Simulation summary

Crystal	System	Functional	Remark	Energy of segregation from the slab's innermost layers (negative when energetically favourable) [eV per La]
a free-standing (001) film of 6 cation layers cut from polar orthorhombic (Pca21) Hf0.5Zr0.5O2	polar axis c, Hf and Zr in alternate planes, 1×2 cell, with 2 × (OH⁻ added on the positive face and H⁺ added on the negative face), doped with 1 La for Hf and 1 F for O per 53 Å² cell, dopants in the outermost cation layer at the polarization's positive face	r2SCAN on r2SCAN+rVV10 geometries	the same calculation in r2SCAN+rVV10 missed its lab check; includes a lasting rearrangement of the host with the dopants in the middle; includes a rearrangement of a face with the dopants in the middle	-1.534